H-covered 4H-SiC(000-1), reaction NH2(g) + H* → NH3(g) (abstraction by a radical) at a surface C atom, 0.98 nm² cell by r²SCAN+rVV10 (remark: charges from the smooth valence density) => q_Bader(reacting C) at the TS -2.20 e, q_Bader(reacting H) at the TS 0.23 e, q_Bader(reacting N) at the TS -0.95 e
clean diamond(100)-(2×1) surface with symmetric dimers, etch step XeF2(g) → F (on 1 C) + XeF (on 1 C) (XeF2 breaking its Xe-F bond), 1.01 nm² surface cell by r²SCAN+rVV10 (remark: r2SCAN+rVV10's magnetism here may be an artefact; charges from the smooth valence density) => net Bader charge on the C atom involved in the reaction at the transition state 0.05 e, net Bader charge on the Xe atom involved in the reaction at the transition state 0.99 e, net Bader charge on the F atom involved in the reaction at the transition state -0.60 e